DFT results

mBEEF run on InAsS3, neutral v_{S} (next to 1 As and 2 In) in a sheet, 20-atom simulation cell, with respect to the elemental phases (remark: doubtful: it includes the strain energy of another functional's geometry) finished: defect formation energy = 1.39 eV
DFT (PBEsol) run on Ga3B2As5 [Imm2, orthorhombic], neutral v_{As} (next to 1 B), 50-atom simulation cell, with respect to the elemental phases (remark: doubtful: it relaxed to a cell whose proportions differ from the given one's by over 8%) finished: defect formation energy = 2.50 eV
DFT (PBEsol) run on Ag3VF8 [C222], neutral F interstitial, 36-atom cell, from the pure elements finished: defect formation energy = -1.74 eV
HSE06 hybrid DFT run on Ga5NAs4 [Imm2], neutral As vacancy (site 2 of 2), 30-atom cell, from the pure elements (remark: doubtful: it includes the strain energy of another functional's geometry) finished: defect formation energy = 3.08 eV
DFT (PBEsol) run on MgCd6Se3Te4 [R3m, rhombohedral], neutral v_{Te} (site 1 of 4), 42-atom simulation cell, with respect to the elemental phases finished: defect formation energy = 2.42 eV
HSE06 hybrid DFT run on RhIn6 [P4/mmm, tetragonal], neutral v_{In} (site 1 of 3), 28-atom cell, Rh-rich growth conditions (remark: doubtful: it includes the strain energy of another functional's geometry) finished: defect formation energy = -0.13 eV
DFT-LDA run on YAlSn2 [P4/mmm, tetragonal], neutral Al_{i}, 32-atom simulation cell, with respect to the elemental phases (remark: doubtful) finished: defect formation energy = 1.47 eV
r²SCAN+rVV10 run on PtSTe [C2/m], neutral S-on-Pt antisite, 36-atom cell, from the pure elements finished: defect formation energy = 2.17 eV
optB88-vdW run on W4MoS10 [R3m], neutral S vacancy (site 8 of 10), 45-atom cell, from the pure elements (remark: doubtful: it includes the strain energy of another functional's geometry) finished: defect formation energy = 3.31 eV
HSE06 hybrid DFT run on W3Mo3Ru7 [R3m, rhombohedral], neutral v_{Mo} (next to 2 Mo and 6 Ru), 52-atom simulation cell, with respect to the elemental phases (remark: doubtful: it includes the strain energy of another functional's geometry) finished: defect formation energy = 3.40 eV
r²SCAN+rVV10 run on NbW4S8Se2 [Cm, monoclinic], neutral W_{Se} (site 1 of 2), 30-atom simulation cell, with respect to the elemental phases finished: defect formation energy = 5.32 eV
HSE06 hybrid DFT run on ordered Cd0.5Zn0.5S [F-43m, cubic], neutral S_{i}, 32-atom simulation cell, with respect to the elemental phases finished: defect formation energy = 1.84 eV